DFT results

BEEF-vdW predicts that CaPd2P4 [I4/mmm] has a formation enthalpy of -0.52 eV atom⁻¹.